| Crystal | Case | Method | Remark | Result |
|---|---|---|---|---|
| amorphous InZnO_x (In/Zn = 5/1) | O atom (bonded to 3 In; 3.73 Å from the defect) at interstitial H (charge -1; as a hydroxyl; nearest metals Zn at 2.2 Å, In at 2.3 Å, In at 2.6 Å, In at 2.8 Å and In at 3.4 Å) | LAK on r2SCAN geometries | such values missed their lab check; a learned potential made the glass; it may ionize in a larger cell; metals trap two of the electrons, and in HSE06 such forms are almost never as stable as charge +1 | nuclear quadrupole coupling constant C_Q of ¹⁷O 4.19 MHz |
| non-crystalline In–Ga–Zn oxide with [In]:[Ga]:[Zn] = 1:3:2 | O atom (bonded to 2 Ga and 1 Zn; 2.87 Å from the defect) at an O vacancy with one H 2.6 Å away (charge -1; as H on metal; the missing O was bonded to 1 Ga and 3 Zn; the metals nearest to the vacant site are Ga at 1.5 Å, Zn at 1.7 Å, Zn at 1.8 Å, Zn at 3.0 Å and Ga at 3.3 Å) | HSE06 on r2SCAN geometries | such values missed their lab check; a learned potential made the glass; metals trap two of the electrons, and in HSE06 such forms are almost never as stable as charge +1 | nuclear quadrupole coupling constant C_Q of ¹⁷O -4.19 MHz |
| amorphous In-Ga oxide (In:Ga = 1:5) | O atom (bonded to 1 In and 2 Ga; 3.53 Å from the defect) at an O vacancy (charge +2; the missing O was bonded to 1 In and 2 Ga; nearest metals Ga at 1.9 Å, In at 2.2 Å, Ga at 2.3 Å, Ga at 3.2 Å and Ga at 3.3 Å) | DFT-r2SCAN | such values missed their lab check; a learned potential made the glass | nuclear quadrupole coupling constant C_Q of ¹⁷O 5.75 MHz; electric field gradient asymmetry parameter 0.47 |
| amorphous GaZnO_x (Ga/Zn = 1/5) | O atom (bonded to 1 Ga and 3 Zn; to 1 Ga and 2 Zn without the defect; 2.94 Å from the defect) at an O vacancy holding two H (charge 0; as two H on metals; the missing O was bonded to 1 Ga and 3 Zn; nearest metals Ga at 1.8 Å, Zn at 2.0 Å, Zn at 2.7 Å, Zn at 2.8 Å and Zn at 3.1 Å) | DFT-r2SCAN | such values missed their lab check; a learned potential made the glass; the sign means little, as η is near 1 | nuclear quadrupole coupling constant C_Q of ¹⁷O 2.31 MHz; electric field gradient asymmetry parameter 0.97 |
| amorphous In-Ga-Zn oxide (In:Ga:Zn = 10:1:1) | O atom (neighbours In at 2.05 Å (which has 5 O), In at 2.07 Å (6 O), In at 2.13 Å (6 O); 3.35 Å from the defect) at an O vacancy holding one H (charge +1; as H on metal; the missing O was bonded to 2 In and 1 Ga; nearest metals Ga at 2.0 Å, In at 2.3 Å, In at 2.7 Å, Zn at 3.7 Å and Ga at 3.8 Å) | DFT-r2SCAN | such values missed their lab check; a learned potential made the glass | nuclear quadrupole coupling constant C_Q of ¹⁷O 5.78 MHz; electric field gradient asymmetry parameter 0.45 |
| amorphous InGaO_x (In/Ga = 1/2) | O atom (bonded to 3 In and 1 Ga at 1.92 to 2.38 Å), quenched structure 3, no defects | r2SCAN with semicore states | such values missed their lab check; a learned potential made the glass | nuclear quadrupole coupling constant C_Q of ¹⁷O -1.28 MHz |
| non-crystalline In–Ga–Zn oxide with [In]:[Ga]:[Zn] = 2:3:1 | O atom (bonded to 1 In and 2 Ga at 1.86 to 2.27 Å), quenched structure 5, no defects | LAK on r2SCAN geometries | such values missed their lab check; a learned potential made the glass | nuclear quadrupole coupling constant C_Q of ¹⁷O 5.28 MHz |
| non-crystalline In–Ga–Zn oxide with [In]:[Ga]:[Zn] = 1:3:6 | O atom (bonded to 1 Ga and 2 Zn; to 1 Ga and 3 Zn without the defect; 1.94 Å from the defect) at interstitial H (charge +1; as a hydroxyl; nearest metals Ga at 2.4 Å, Zn at 2.6 Å, Zn at 2.6 Å, Ga at 2.8 Å and Zn at 3.1 Å) | DFT-r2SCAN | such values missed their lab check; a learned potential made the glass | nuclear quadrupole coupling constant C_Q of ¹⁷O 4.75 MHz; electric field gradient asymmetry parameter 0.47 |
| amorphous InZnO_x (In/Zn = 2/1) | O atom (bonded to 2 In and 2 Zn; to 1 In and 2 Zn without the defect; 2.82 Å from the defect) at an O vacancy holding one H (charge -1; as H on metal; the missing O was bonded to 2 In and 1 Zn; nearest metals In at 1.4 Å, In at 2.0 Å, Zn at 3.1 Å, Zn at 3.2 Å and In at 3.7 Å) | HSE06 on r2SCAN geometries | such values missed their lab check; a learned potential made the glass; metals trap two of the electrons, and in HSE06 such forms are almost never as stable as charge +1; includes a lasting rearrangement of the glass | nuclear quadrupole coupling constant C_Q of ¹⁷O -2.40 MHz |
| amorphous Ga-Zn oxide (Ga:Zn = 2:1) | O atom (bonded to 2 Ga and 1 Zn; 2.60 Å from the defect) at interstitial H (charge -1; as a hydroxyl; nearest metals Ga at 2.4 Å, Ga at 2.5 Å, Ga at 2.6 Å, Ga at 2.8 Å and Zn at 3.0 Å) | LAK on r2SCAN geometries | such values missed their lab check; a learned potential made the glass; metals trap two of the electrons; includes a lasting rearrangement of the glass | nuclear quadrupole coupling constant C_Q of ¹⁷O 5.03 MHz |
| amorphous InGaZnO4 (cooled at 3 K/ps) | O atom (bonded to 1 In, 1 Ga and 1 Zn; 2.80 Å from the defect) at an O vacancy with one H 2.4 Å away (charge -1; as H on metal; the missing O was bonded to 2 Ga and 1 Zn; the metals nearest to the vacant site are Zn at 1.4 Å, Ga at 1.4 Å, Ga at 2.0 Å, Zn at 3.4 Å and Zn at 3.7 Å) | HSE06 on r2SCAN geometries | such values missed their lab check; a learned potential made the glass; it may ionize in a larger cell; metals trap two of the electrons, and in HSE06 such forms are almost never as stable as charge +1 | nuclear quadrupole coupling constant C_Q of ¹⁷O 5.72 MHz |
| Ga2O3 in the amorphous state | O atom (bonded to 3 Ga; 2.75 Å from the defect) at an O vacancy (charge +2; the missing O was bonded to 3 Ga; nearest metals Ga at 1.8 Å, Ga at 2.1 Å, Ga at 2.4 Å, Ga at 2.8 Å and Ga at 3.3 Å) | DFT-r2SCAN | such values missed their lab check; a learned potential made the glass; the structure isn't a minimum in HSE06; includes a lasting rearrangement of the glass | nuclear quadrupole coupling constant C_Q of ¹⁷O 5.69 MHz; electric field gradient asymmetry parameter 0.29 |
| amorphous In-Ga-Zn oxide (In:Ga:Zn = 3:1:1) | O atom (bonded to 3 In; 2.93 Å from the defect) at an O vacancy with one H 3.9 Å away (charge +1; as H on metal; the missing O was bonded to 1 In and 3 Zn; the metals nearest to the vacant site are Zn at 2.0 Å, Zn at 2.1 Å, Zn at 2.4 Å, In at 2.5 Å and In at 3.0 Å) | LAK on r2SCAN geometries | such values missed their lab check; a learned potential made the glass | nuclear quadrupole coupling constant C_Q of ¹⁷O 4.22 MHz |
| amorphous In-Zn oxide (In:Zn = 1:5) | O atom (bonded to 4 Zn; 3.02 Å from the defect) at an O vacancy (charge 0; the missing O was bonded to 4 Zn; nearest metals Zn at 1.6 Å, Zn at 1.7 Å, Zn at 1.8 Å, Zn at 2.5 Å and In at 3.0 Å) | HSE06 on r2SCAN geometries | such values missed their lab check; a learned potential made the glass; it may ionize in a larger cell | nuclear quadrupole coupling constant C_Q of ¹⁷O 1.64 MHz |
| amorphous In-Ga-Zn oxide (In:Ga:Zn = 4:1:1) | O atom (bonded to 1 In, 1 Ga and 1 Zn; 3.44 Å from the defect) at interstitial H (charge -1; as a hydroxyl; nearest metals Zn at 2.4 Å, In at 2.7 Å, In at 3.1 Å, Ga at 3.1 Å and Ga at 3.2 Å) | LAK on r2SCAN geometries | such values missed their lab check; a learned potential made the glass; it may ionize in a larger cell; metals trap two of the electrons, and in HSE06 such forms are almost never as stable as charge +1; includes a lasting rearrangement of the glass | nuclear quadrupole coupling constant C_Q of ¹⁷O 3.74 MHz |
| amorphous GaZnO_x (Ga/Zn = 1/2) | O atom (bonded to 4 Zn; 3.16 Å from the defect) at an O vacancy holding one H (charge -1; as H on metal; the missing O was bonded to 4 Zn; nearest metals Zn at 1.8 Å, Zn at 1.8 Å, Zn at 2.0 Å, Zn at 2.2 Å and Ga at 3.1 Å) | LAK on r2SCAN geometries | such values missed their lab check; a learned potential made the glass; it may ionize in a larger cell; metals trap two of the electrons, and in HSE06 such forms are almost never as stable as charge +1 | nuclear quadrupole coupling constant C_Q of ¹⁷O -2.47 MHz |
| amorphous In-Ga oxide (In:Ga = 1:1) | O atom (bonded to 2 In and 2 Ga at 1.90 to 2.20 Å), defect-free, quenched sample 6 | r2SCAN with semicore states | such values missed their lab check; a learned potential made the glass; the sign means little, as η is near 1 | nuclear quadrupole coupling constant C_Q of ¹⁷O 1.56 MHz |
| non-crystalline In–Ga–Zn oxide with [In]:[Ga]:[Zn] = 1:4:1 | O atom (bonded to 3 Ga; 3.54 Å from the defect) at an O vacancy (charge 0; the missing O was bonded to 3 Ga; nearest metals Ga at 1.2 Å, Ga at 1.7 Å, Ga at 3.0 Å, Zn at 3.1 Å and Ga at 3.5 Å) | HSE06 on r2SCAN geometries | such values missed their lab check; a learned potential made the glass | nuclear quadrupole coupling constant C_Q of ¹⁷O 5.54 MHz |
| amorphous GaZnO_x (Ga/Zn = 1/1) | O atom (bonded to 2 Ga and 2 Zn; to 2 Ga and 1 Zn without the defect; 2.96 Å from the defect) at an O vacancy (charge 0; the missing O was bonded to 2 Ga and 1 Zn; nearest metals Ga at 1.6 Å, Zn at 1.7 Å, Ga at 2.8 Å, Zn at 3.0 Å and Ga at 3.2 Å) | HSE06 on r2SCAN geometries | such values missed their lab check; a learned potential made the glass | nuclear quadrupole coupling constant C_Q of ¹⁷O 5.44 MHz |
| non-crystalline In–Ga–Zn oxide with [In]:[Ga]:[Zn] = 1:2:1 | O atom (bonded to 3 In and 1 Ga; 3.41 Å from the defect) at an O vacancy (charge +2; the missing O was bonded to 1 In and 2 Zn; nearest metals Zn at 2.0 Å, In at 2.0 Å, Zn at 2.1 Å, Ga at 3.5 Å and In at 3.7 Å) | HSE06 on r2SCAN geometries | such values missed their lab check; a learned potential made the glass; includes a lasting rearrangement of the glass; the sign means little, as η is near 1 | nuclear quadrupole coupling constant C_Q of ¹⁷O 2.32 MHz |
| amorphous In2O3 | O atom (bonded to 4 In at 2.13 to 2.27 Å), defect-free, quenched sample 7 | r2SCAN with semicore states | such values missed their lab check; a learned potential made the glass | nuclear quadrupole coupling constant C_Q of ¹⁷O 1.71 MHz |
| non-crystalline In–Ga–Zn oxide with [In]:[Ga]:[Zn] = 2:1:3 | O atom (bonded to 2 In and 2 Zn; 3.78 Å from the defect) at an O vacancy holding one H (charge +1; as H on metal; the missing O was bonded to 2 In and 2 Zn; nearest metals Zn at 1.8 Å, In at 2.0 Å, In at 2.5 Å, Zn at 2.7 Å and In at 3.5 Å) | DFT-r2SCAN | such values missed their lab check; a learned potential made the glass | nuclear quadrupole coupling constant C_Q of ¹⁷O 2.43 MHz; electric field gradient asymmetry parameter 0.18 |
| amorphous In-Ga-Zn oxide (In:Ga:Zn = 3:2:1) | O atom (neighbours Ga at 1.81 Å (which has 4 O), Zn at 2.06 Å (5 O), In at 2.23 Å (6 O), In at 2.31 Å (6 O); 2.72 Å from the defect) at an O vacancy (charge +2; the missing O was bonded to 1 In, 2 Ga and 1 Zn; nearest metals Zn at 2.4 Å, Ga at 2.5 Å, In at 2.8 Å, Ga at 2.9 Å and Ga at 3.5 Å) | LAK on r2SCAN geometries | such values missed their lab check; a learned potential made the glass | nuclear quadrupole coupling constant C_Q of ¹⁷O 2.35 MHz; electric field gradient asymmetry parameter 0.54 |
| amorphous In-Ga-Zn oxide (In:Ga:Zn = 5:1:3) | O atom (bonded to 2 In and 2 Zn; to 3 In and 2 Zn without the defect; 2.63 Å from the defect) at an O vacancy holding one H (charge -1; as H on metal; the missing O was bonded to 3 In and 1 Zn; nearest metals In at 2.0 Å, In at 2.0 Å, Zn at 2.3 Å, In at 2.5 Å and In at 3.7 Å) | DFT-r2SCAN | such values missed their lab check; a learned potential made the glass; it may ionize in a larger cell; metals trap two of the electrons, and in HSE06 such forms are almost never as stable as charge +1 | nuclear quadrupole coupling constant C_Q of ¹⁷O -1.65 MHz; electric field gradient asymmetry parameter 0.70 |